First-principles data

* Al2Y in Fd-3m, interstitial O next to a vacancy of Al: LAK + defect scattering theory (remark: not checked against measurements) dρ_0/dc (c → 0) 47.2 μΩ cm per at.%
* hydroxylated monoclinic HfO2 (001) with a bridging OH density of 7.6 nm⁻², reaction O-H* + O-BCl2* → (O)2BCl* + HCl (later ligand exchange; following O-H* + BCl3 → O-BCl2* + HCl; the grafted B is bonded to two O of the surface), calculated in a cell of 1.06 square nanometers: r2SCAN+rVV10 (remark: this method missed its lab check on barriers; a lower path may exist; the initial surface has a lower form; the products lie above the transition state; the saddle covers only part of the step) reaction barrier 0.41 eV
* reaction Cu(CF3C(O)CC(CF3)O)(cod)* → Cu(cod)* + CF3C(O)CC(CF3)O* on Cu(111), cod: 1,5-cyclooctadiene: r2SCAN+rVV10//rev-vdW-DF2 (remark: this method puts whole depositions too far uphill) reaction energy with each species adsorbed separately -0.09 eV
* the aqueous cleavage of the Si-O bond of Si(CH3)2-O in the ring Si(CH3)2O(SiH2O) (a cluster model of a low-k organosilicate) by HF with H3O⁺, 3 further explicit waters, etchant at 1 mol/L, its parts already together, associative path: ωB97M-V/SMD//B3LYP-D4 (remark: this method missed its lab check) ΔE‡_elec(gas) contribution to ΔG‡ (25 °C) -45.1 kJ mol⁻¹, implicit-solvent correction to the activation free energy at 25 °C 17.7 kJ mol⁻¹, ZPE part of the Gibbs barrier (25 °C) 10.4 kJ mol⁻¹, thermal enthalpy contribution to ΔG‡ at 25 °C 0.3 kJ mol⁻¹, entropic contribution (−TΔS‡) to the Gibbs free energy of activation at 25 °C 52.9 kJ mol⁻¹
* a-In–Ga–Zn–O with cation ratio In:Ga:Zn = 1:4:1, O atom (bonded to 2 Ga and 1 Zn; 2.69 Å from the defect) at an O vacancy holding one H (charge +1; as H on metal; the missing O was bonded to 1 In and 2 Ga; nearest metals Ga at 1.8 Å, Ga at 1.9 Å, In at 2.4 Å, Ga at 3.2 Å and Ga at 3.5 Å): DFT-r2SCAN (remark: such values missed their lab check; a learned potential made the glass) ¹⁷O quadrupole coupling constant (C_Q) -5.11 MHz, η (EFG) 0.71
* stepped Mo(321) with one Mo atom at a depth of 2.3 Å replaced by H, vacancy formation included, H at the side of the vacancy: BEEF-vdW on rescaled rev-vdW-DF2 geometries (remark: the same calculation in rev-vdW-DF2 missed its lab check on pure metals; metastable, as a structure with a displaced host atom lies over 1 eV lower) replacement energy of Mo by H, with ½ H2(g) as the H source and solid Mo as the Mo reservoir 2.76 eV, energy change on moving the impurity to this site from an equivalent site 4.0 Å below the surface 0.03 eV
* α-quartz germanium oxide in P3121, no. 152, nitrogen-for-oxygen substitution (N_O), net spin moment: 1 μB for charge +2, 2 μB for charge +1, metastable defect configuration for charge +1: DFT-HSE06 (remark: it has rearranged away from the named sites; the same atoms are lower as another defect; a lower electronic state was found; such energies were too low in their lab check) vertical transition energy for radiative electron capture, initial charge state +2 0.96 eV, vertical optical transition energy for electron ionization at q = +1 4.72 eV, photon energy of vertical emission on hole capture at charge +1, if radiative 0.87 eV, vertical photoionization energy for hole emission from charge state +2 4.63 eV
* hexagonal lanthanum(III) oxide, aluminum–hydrogen defect pair (Al_La–H_i), 0 charge state, S = 1/2, symmetry close to C1: PBEsol on HSE06 geometries (remark: this charge is never the stable one; the cell is far too small for this state) net spin magnetization summed over all Al sites 0.00 electrons, net spin magnetization summed over all H sites 0.00 electrons, net spin magnetization summed over all La sites 0.58 electrons, net spin magnetization summed over all O sites 0.41 electrons
* GeO2/Ge(001) stack, Ge atom (bonded to 4 Ge at 2.48 to 2.59 Å; 1.3 Å into the Ge from the interface) in a stack: r2SCAN ΔSCF on HSE06 geometries (remark: atoms' shifts narrowly missed their lab check; one small model of the interface) germanium 2p binding energy minus its average over the interior of the Ge layer 0.20 eV
* the reaction HCHO* → HCO* + H* on Si-terminated ZrSi2(021) (axes c < a < b): harmonic transition-state theory on optB88-vdW//rev-vdW-DF2 (remark: the same calculation in rev-vdW-DF2 missed its lab check on barriers) log₁₀ of the forward rate constant k_f (s⁻¹) at 200 °C 1.6, log₁₀ of the forward rate constant k_f (s⁻¹) at 300 °C 3.6, log₁₀ of the forward rate constant k_f (s⁻¹) at 400 °C 5.0, lg(k_rev/s⁻¹) at 300 °C, site-normalised, unit coverages 4.2, log10 of the fraction of gas-phase collisions with the surface that lead to reaction at 300 °C 0.0
* the reaction SiFI3* → SiI3* + F* on Si-terminated Mo5Si3(110): harmonic transition-state theory on RPBE//rev-vdW-DF2 (remark: the path may rise further; only an estimate, as no saddle converged; further bonds break past the saddle) lg(k_rev/s⁻¹) at 300 °C, site-normalised, unit coverages 7.0, log10 of the fraction of gas-phase collisions with the surface that lead to reaction at 300 °C -9.5
* CCHCC* dissociation into CCHC* and C* on Si-terminated HfSi(210), cell axes b < c < a: harmonic transition-state theory on optB88-vdW//rev-vdW-DF2 (remark: the same calculation in rev-vdW-DF2 missed its lab check on barriers; the surface itself rearranges) lg(k_rev/s⁻¹) at 300 °C, site-normalised, unit coverages 3.9
* OH-functionalized amorphous InGaZnO4 (6.9 groups/nm²), reaction O-H* + SnMe(NMe2)3 → O-SnMe(NMe2)2* + HNMe2 (first ligand exchange), calculated in a cell of 1.16 square nanometers: r2SCAN+rVV10 (remark: one patch of a glass that a learned potential made) zero-point vibrational energy (ZPVE) correction to the adsorption energy prior to reaction 0.03 eV, ΔZPVE from isolated reactants to isolated products 0.01 eV
* non-crystalline Na2Si2O5, reaction Si-O + HF → Si-F + H-O of one molecule with one Si-O bond, at one 1.57 Å bond of the attacked SiO4 unit, selected for low transition-state energy, the leaving O bound to 1 Si and 3 Na at 99°, 101° and 116° from the bond: r2SCAN+rVV10 (remark: this method missed its lab check on reaction energies; a learned potential made the glass; other bonds change too; the search is unsure in glasses with a metal; the molecule falls apart with no barrier; the attacked bond doesn't fully break) Gibbs energy of reaction Δ_rG (25 °C, all partial pressures 1 bar) -0.51 eV, Gibbs energy of reaction Δ_rG (400 °C, all partial pressures 1 bar) 0.08 eV, Gibbs energy of reaction Δ_rG (900 °C, all partial pressures 1 bar) 0.84 eV
* the reaction AlH2(dmap)* → AlH2* + dmap* on Al/Cu-terminated θ-CuAl2(101), dmap: 1-dimethylamino-2-propoxide: harmonic transition-state theory on RPBE//rev-vdW-DF2 (remark: a bond is so stretched that an adsorbate may be little more than its pieces; the barrier may be far too high, as the path may not begin at the reactant's lowest pose; DFT didn't follow the whole path) log₁₀ of the forward rate constant k_f (s⁻¹) at 200 °C 2.6, log₁₀ of the forward rate constant k_f (s⁻¹) at 300 °C 4.4, log₁₀ of the forward rate constant k_f (s⁻¹) at 400 °C 5.7
* La on Al's site near the interface of amorphous Al2O3 on amorphous InGa3Zn2O8, 0.4 Å into the amorphous InGa3Zn2O8 from interface 1, at a site bonded to 5 O: HISS (remark: one site in one model; includes a wider rearrangement of the stack; involves a charge at which the stack's own anions bond to each other; not converged with the cell's size) effective correlation energy U (negative for negative-U behavior), charge state +1 -2.17 eV